HSE06 + transition-state theory with a kT/h prefactor gives an N vacancy near the interface of Si3N4 on the polar faces of Al0.25Ga0.75N (5.9 Å into the Al0.25Ga0.75N from interface 2, the N face, (000-1), of Al0.25Ga0.75N against Si3N4, total charge +1, reaction: the N vacancy + H2 → 2 H on its cations) (remark: one path at one site in one model; not checked against measurements) a log10(k_rev/s⁻¹) with zero-point energy correction at 125 °C of -15.0 and a log10(k_rev/s⁻¹) with zero-point energy correction at 400 °C of -3.4.
RPBE + transition-state theory with a kT/h prefactor predicts that an O3≡Si• dangling bond near the SiO2/Si0.75Ge0.25(110) interface, with the Si0.75Ge0.25 pseudomorphically strained to Si (4.3 Å into the amorphous SiO2 from interface 2, total charge 0, reaction: Si-H + HCl → Si-Cl + H2) (remark: one path at one site in one model; not checked against measurements) has a log10(k_rev/s⁻¹) with zero-point energy correction at 125 °C of -18.9 and a log10(k_rev/s⁻¹) with zero-point energy correction at 400 °C of -5.6.
RPBE + transition-state theory with a kT/h prefactor predicts that a Ga DB backed by three As atoms near the GaAs(110)/HfO2 interface (1.0 Å into the GaAs from interface 2, the lower (110) face of GaAs against HfO2, total charge 0, reaction: Ga• + HCl → Ga-Cl + H) (remark: one path at one site in one model; the released atom ends up bonded, not free; not checked against measurements) has a log10(k_rev/s⁻¹) with zero-point energy correction at 125 °C of 1.0 and a log10(k_rev/s⁻¹) with zero-point energy correction at 400 °C of 6.1.
r2SCAN + transition-state theory with a kT/h prefactor gives a Ge dangling bond bonded to two Si atoms and one Ge atom near the interface between SiO2 and fully relaxed Si0.5Ge0.5(001) (0.5 Å into the Si0.5Ge0.5 from interface 2, total charge +1, reaction: Ge-H + H in a bond of the channel → bare Ge + H2) (remark: one path at one site in one model; the same calculation in HSE06 missed its lab check) a log10(k_rev/s⁻¹) with zero-point energy correction at 125 °C of 2.0 and a log10(k_rev/s⁻¹) with zero-point energy correction at 400 °C of 6.7.
r2SCAN + transition-state theory with a kT/h prefactor gives an As dangling bond (backed by two Ga) near the interface of Al2O3 on As-terminated GaAs(001) (0.7 Å into the GaAs from interface 1, the upper As-terminated (001) face of GaAs against Al2O3, total charge +1, reaction: As-H + H in a bond of the channel → bare As + H2) (remark: one path at one site in one model; the bonds that change differ from those named; only one step of a longer route, starting from an intermediate; a lower spin state wasn't relaxed; not checked against measurements) a log10(k_rev/s⁻¹) with zero-point energy correction at 125 °C of -0.2 and a log10(k_rev/s⁻¹) with zero-point energy correction at 400 °C of 5.4.
HSE06 + transition-state theory with a kT/h prefactor predicts that Si dangling bond back-bonded to two Si and one O near the HfO2/Si(001) interface (0.4 Å into the Si from interface 1, the upper (001) face of Si against HfO2, total charge 0, reaction: Si• + NH3 → Si-NH2 + H) (remark: one path at one site in one model; the bonds that change differ from those named; the released atom ends up bonded, not free; the products have a lower arrangement; not checked against measurements) has a log10(k_rev/s⁻¹) with zero-point energy correction at 125 °C of 8.3 and a log10(k_rev/s⁻¹) with zero-point energy correction at 400 °C of 10.4.
r2SCAN + transition-state theory with a kT/h prefactor predicts that an O vacancy near the interface of nitrided SiO2 on the polar faces of 4H-SiC (2.3 Å into the amorphous SiO2 from interface 1, the Si face, (0001), of 4H-SiC against nitrided SiO2, total charge +1, reaction: Si-H-Si → Si-Si + H on a nearby anion) (remark: one path at one site in one model; a higher saddle may be missing; the products have a lower arrangement; not checked against measurements) has a log10(k_rev/s⁻¹) with zero-point energy correction at 125 °C of -1.5 and a log10(k_rev/s⁻¹) with zero-point energy correction at 400 °C of 4.6.
HSE06 + transition-state theory with a kT/h prefactor gives V_O near the SiO2/Ge(001) interface (0.5 Å into the amorphous SiO2 from interface 1, total charge +1, reaction: Si-H-Ge → Si-Ge + H on a nearby anion) (remark: one path at one site in one model; the products have a lower arrangement; not checked against measurements) a log10(k_rev/s⁻¹) with zero-point energy correction at 125 °C of -8.7 and a log10(k_rev/s⁻¹) with zero-point energy correction at 400 °C of 0.4.